EV93 gives CdNaRbSe2 [I-4m2, #119] a calculated band gap E_g of 1.8 eV. HSE03 gives InAlPSb [Pmm2] (at 1.5 GPa) a calculated band gap E_g of 0.8 eV. HSE06 predicts that GeSc4Se2Te [P2/m, #10] has a calculated band gap E_g of 0.0 eV. HSE06 gives KNdSe2 [R-3m, #166] a calculated band gap E_g of 2.7 eV. r2SCAN predicts that RbCd4P2Bi [R-3m] has a calculated band gap E_g of 0.0 eV. GW (G0W0 from r2SCAN) predicts that Cd2SnO4 [Pbam] (+2.4% biaxial strain in the (100) plane, other dimensions held) has a calculated band gap E_g of 1.4 eV. r2SCAN0 predicts that Zr2TiGeO8 [C222] has a calculated band gap E_g of 5.6 eV. HSE06 predicts that AlIn2N2Sb [P3m1, #156] has a calculated band gap E_g of 0.0 eV. HSEsol predicts that TaAuCuZn [F-43m] has a calculated band gap E_g of 0.0 eV. DSH predicts that BrClILa [Pm, #6] has a calculated band gap E_g of 4.8 eV. HISS predicts that YAlO2S [P4mm] has a calculated band gap E_g of 5.4 eV. HSE06+D3(BJ) predicts that HgSbP [Cm] has a calculated band gap E_g of 0.0 eV. HSE06 predicts that hcp hafnium metal has a calculated band gap E_g of 0.0 eV. In the lab, Hf (P63/mmc) shows a band gap of 0 eV (hcp, a metal, no gap). HSE06 gives W3Ge5As [C2] (on the lattice of Ta3Ge5As) a calculated band gap E_g of 0.0 eV. r2SCAN gives Ba2GaO3Br [P4/nmm] (on the lattice of Ba2InO3Br) a calculated band gap E_g of 1.9 eV. HSE06 predicts that Co2NbZr2 [Immm, #71] ((001) plane strained biaxially by +1.2%) has a calculated band gap E_g of 0.0 eV.